Simulation summary

orthorhombic HfTi2GeO8 (Imm2), on the lattice of HfSn2GeO8 by GGA-PBEsol => me* 0.80 m_0
monoclinic ordered In0.75Ga0.25Se (Cm) by PBE+D3(BJ) => calculated E_gap 0.32 eV
Si3CGe2 (P3m1), -0.5% biaxial strain in the (10-10) plane by GGA-PBEsol => density of states within about 0.2 eV of the Fermi energy 0.142 states/eV per atom, ΔE vs. the undeformed cell 0.570 meV atom⁻¹, mean biaxial stress (tension positive) -1.030 GPa
cubic Sr2FeBiO6 (Fm-3m) by AM05 (remark: not the ground state) => total magnetic moment per atom 0.29 μB/atom
MgLa2O4 (I4/mmm), +0.8% biaxial strain in the (001) plane by GGA-PBE (remark: doubtful) => hole eff. mass (directional harmonic avg.) 2.323 m_0
P2TeO8 (Pnnm), started as Pnnm by MACE-MPA-0+D3(BJ) (machine-learned potential) => formation energy -1.74 eV atom⁻¹
Mg2CdWO6 (Imm2) by LDA+U => me* 0.52 m_0
NbW6 (Fmmm) by PET-OMat-S (machine-learned potential) (remark: without LO-TO splitting) => top zone-centre optical mode 224 cm^-1
rhombohedral HSbTe3 (R-3) by vdW-DF-cx => volume 26.1 A^3/atom
trigonal InGaAl2N4 (P3m1) by r²SCAN => me* 0.21 m_0
orthorhombic TiTeSe4 (Cmmm), at 1.5 GPa by GGA-PBEsol => lattice parameter a 8.758 Å, unit-cell edge length b 8.903 Å, unit-cell parameter c 3.835 Å, crystallographic density Dx 5.457 g/cm^3, avg. NN distance rNN 2.547 Å, average of the 6 shortest interatomic distances from the Ti site 2.512 Å
orthorhombic ordered LiCl0.75Br0.25 (Cmmm), -2% uniaxial strain along [100] by PET-OMAD-S (machine-learned potential) (remark: without LO-TO splitting) => top zone-centre optical mode 415 cm^-1
cubic PbNbO3 (Pm-3m) by GGA-PBEsol => formation energy -2.03 eV atom⁻¹
monoclinic CoAgCu2 (P2/m) by EAM (force field) => minimum optical phonon frequency ω_min at the Γ point (imaginary modes negative) 50.78 cm^-1
monoclinic Mg2SiGeN4 (Pc) by GGA-PBEsol => volume 11.2 A^3/atom
YVSe4 (Cmc21), at 1.5 GPa by GGA-PBE => total magnetic moment per atom 0.13 μB/atom